First-principles data

r2SCAN+rVV10 run on Ge(100)-(2×1), with one H on each dimer atom, etch step (*Ge)2(*GeH)Ge(OH) + H2O(g) → (*Ge)(*GeH)Ge(OH)2 + *GeH (H2O breaking the Ge-Ge back bond), 1.28 nm² cell finished: length of the new Ge-O bond in the product = 1.80 Å, length of the new Ge-H bond in the product = 1.54 Å